Computed values

When the gas-phase abstraction Sc(Me-amd)Cp2 + H → Sc(CH3NC(CH2)NCH3)Cp2 + H2 (Me-amd: N,N'-dimethylacetamidinate) is calculated with ωB97X-D3(BJ), the Hirshfeld charge on the Sc in the first product is 0.42 e, the H-H distance (new bond in the second product) is 0.76 Å and the H-H Mayer bond order (new bond in the second product) is 1.00.